Q: What does HSE06 give for Co4 Mg6 Sc3 Y1 (Cm) (remark: doubtful: the reference from which the result counts may be unsound)?
A: The Mg₃Y₂Co₂–Mg₃Sc₂Co₂ mixing energy (Cmmm endmembers as reference) is 10.37 meV per atom.

Task: estimate the TM result for a (112̄0) surface slab of Bi1 I1 Sr2 (thickness t ≈ 10 Å (ordered-cell indices)).
Answer: E_vac − E_CBM 2.76 eV

Q: What does PBEsol give for Fe5 Ga1 Ir6 (C2/m) (remark: not the ground state)?
A: The mean Ir–neighbor distance (12 nearest neighbors) is 2.624 Å.

Q: What does HISS give for substitutional W on the Ge site in scheelite hafnium germanate (1 in every 4 substituted) (remark: doubtful)?
A: The calculated largest energy gap near the Fermi level is 3.300 eV.